Simulation summary

Formula & Symmetry & System & Method & Remark & Result & measured \\
\hline
Pt$_{2}$Be & Pnma & - & DFT-r2SCAN & - & net magnetic moment μ 0.00 Bohr magnetons per atom & - \\
Zn4Al4Mo3O16 & P63mc & - & DFT-HSE06 & - & calculated band gap 2.96 eV & - \\
distorted infinite-layer CaFeO$_{2}$ & - & - & DFT-r2SCAN & - & max. atomic moment 3.23 Bohr magnetons; volume magnetization μ$_{0M}$ 0.00 T; magnetic energy difference ΔE = E$_{other}$ − E$_{FM}$ (lowest-energy other order) -102 meV per magnetic atom & - \\
CaP$_{3}$ & P$\bar{1}$ & - & DFT-HSE06 & - & calculated smallest valence-to-conduction band separation at the same k-point 0.28 eV & - \\
TaNiH$_{2}$ & Cmcm & element: H & a learned potential, harmonic, on a structure that the potential relaxed and DFT didn't & - & minimum optical mode frequency at Γ from a machine-learning force field (MLFF, imaginary modes negative) 91 cm^-1; highest Γ-point phonon frequency without LO-TO splitting (machine-learning potential) 1450 cm^-1; lowest phonon frequency at cell-doubling wavevectors from a machine-learning potential (negative if imaginary) 27 cm^-1; largest imaginary phonon frequency from a machine-learning potential (given as negative, 0 if none) 0 cm^-1; maximum phonon frequency (machine-learning potential) 1484 cm^-1; first moment of the normalised phonon DOS from a machine-learned potential 733 cm^-1 & - \\
CsTa(BO3)2 & R-3m & temperature: 300 & Boltzmann equation in PET-MAD, on a structure that the potential relaxed and DFT didn't & - & fractional contribution of the wave-like channel to κ$_{ph}$ at T = 300 K from the BTE using a machine-learning potential (MLP) 18 %; four-phonon scattering fraction for heat-carrying phonons at 300 K (BTE, MLIP) 23 %; MLIP-BTE mean free path Λ$_{50}$ at 50% thermal conductivity accumulation at 300 K 2.9 nm & - \\
K$_{2}$P$_{3}$ & Fmmm & - & DFT-r2SCAN & - & volume 28.8 Å3/atom & - \\
TbW$_{4}$C$_{4}$ & I4/m & - & DFT-r2SCAN & - & volume 12.5 Å3/atom & - \\
Cd$_{3}$SnP$_{2}$S$_{2}$ & Pmc2$_{1}$ & - & r²SCAN+rVV10 & - & maximum eigenvalue of the hole effective-mass tensor 16.4 m0; energy separation between the highest and second-highest valence bands at the VBM k-point 0.21 eV; smallest vertical gap to the next band up among states near the conduction band edge 0.48 eV; minimum splitting between the top two valence bands near the VBM 0.16 eV; average effective mass of the heavier carrier 0.53 m0 & - \\
RbBr$_{3}$ & Pnma & - & DFT-r2SCAN & - & electronic dielectric permittivity ε$_{el}$ (r2SCAN meta-GGA) 3.42 & - \\
Mg2SbN3 & C2/m & - & DFT-r2SCAN & - & volume 10.7 Å3/atom & - \\
CsHgSb & P63/mmc & - & optB86b-vdW & - & volume 39.9 Å3/atom & - \\
Rb$_{2}$LiLaF$_{6}$ & Fm$\bar{3}$m & - & DFT-HSE06 & - & calculated band gap 8.67 eV & - \\
CsGe$_{2}$I$_{5}$ & Cmm2 & - & DFT-HSE06 & - & calculated smallest valence-to-conduction band separation at the same k-point 1.37 eV & - \\
SrPdSb & P-6m2 & - & r²SCAN+rVV10 & - & E$_{f}$ -1.00 eV/atom & - \\
La2ZnO4 & P-3m1 & - & DFT-r2SCAN & - & ρ$_{calc}$ 5.35 g/cm³; ΔE vs. competing phases 85 meV atom⁻¹ & - \\
Si$_{2}$O$_{3}$I$_{2}$ & P321 & - & r²SCAN+rVV10 & - & frequency of the highest optical mode at q = 0 neglecting LO–TO splitting 1101 cm^-1; position of the strongest Raman peak between 120 and 400 cm⁻¹ 142 cm^-1; Raman scattering efficiency of the strongest peak in the 120–400 cm⁻¹ range 236.7 10⁻⁹ per cm and steradian; total Raman dS/dΩ (non-LO modes, 120–400 cm⁻¹) 320.5 10⁻⁹ per cm and steradian; area of the dominant Raman band in the 120–400 cm⁻¹ window normalised to the whole-spectrum area 38 % & - \\
K$_{2}$Ca(TeO$_{3}$)$_{2}$ & R$\bar{3}$m & - & DFT-r2SCAN & - & electronic contribution to the dielectric constant 3.00; lowest optical phonon frequency at Γ -68 cm^-1; maximum zone-center phonon frequency with LO-TO splitting 783 cm^-1 & - \\
KMgBO$_{3}$ & P2$_{1}$3 & - & DFT-r2SCAN & - & d$_{h}$ 0.0 pC/N; largest shear piezoelectric strain constant 3.0 pC/N; largest squared coupling factor of the thickness-shear mode 0.5 % & - \\
Cr$_{2}$AlB$_{2}$ MAB phase & - & - & DFT-r2SCAN & - & E$_{f}$ -0.39 eV/atom & - \\
Rb$_{3}$BiBr$_{6}$ & P4$_{2}$/m & - & r²SCAN, of the electrons alone & - & birefringence magnitude 0.005; refractive index 1.834 & - \\
CsNaSiF$_{6}$ & F$\bar{4}$3m & - & DFT-HSE06 & - & calculated band gap 9.06 eV & - \\
garnet-type Cd$_{3}$Sc$_{2}$Ge$_{3}$O$_{12}$ & - & - & DFT-HSE06 & - & calculated smallest valence-to-conduction band separation at the same k-point 4.22 eV & - \\
Cs2Li5P2 & P-3m1 & - & DFT-r2SCAN & - & ρ$_{calc}$ 2.58 g/cm³; ΔE vs. competing phases 102 meV atom⁻¹; cohesive energy per atom 2.32 eV/atom; DOS at E$_{F}$ 0.19 per eV per atom & - \\
C49 HfSi$_{2}$ & Cmcm & - & DFT-r2SCAN & - & electrical resistivity at 300 K 16.8 μΩ cm & resistivity 60 μΩ cm (orthorhombic, 298 K) \\
PO$_{2}$ & Pnma & - & DFT-HSE06 & without LO-TO splitting & highest-frequency Γ mode without LO–TO splitting 1344 cm^-1 & - \\
AlSCl & P21/c & - & DFT-r2SCAN & - & electronic dielectric permittivity ε$_{el}$ (r2SCAN meta-GGA) 3.44 & - \\
TeO2 & Fdd2 & - & r²SCAN+rVV10 & - & net magnetic moment μ 0.00 Bohr magnetons per atom & - \\
Th$_{3}$Pa$_{2}$SiBi$_{3}$ & P6$_{3}$/mcm & - & r²SCAN+rVV10 & - & net magnetic moment μ 0.23 Bohr magnetons per atom & - \\
NaCl-type SrTe & - & - & r²SCAN with independent particles and HSE06's gap, where absorption reaches 1 per μm & by direct transitions alone, 0.80 eV above the indirect gap & E(α = 1 μm⁻¹) 3.30 eV & - \\
In$_{2}$CrVO$_{6}$ & R3 & - & r²SCAN+U & - & volume 11.2 Å3/atom & - \\
BiTaBrF$_{7}$ & P1 & - & DFT-r2SCAN & - & E$_{f}$ -2.86 eV/atom & - \\